Simulation summary

Task: estimate the r2SCAN result for antiperovskite SnSc$_3$C.
Answer: ħΩ_p 3.0 eV, rms Fermi velocity 0.35 ×10⁶ m/s, N_↑(E$_F$) + N_↓(E$_F$) 0.52 per eV per atom, electron-phonon coupling strength 0.19, transport e-ph coupling strength (λ$_{tr}$) 0.22 and λ$_{tr}$-weighted median phonon energy 27 meV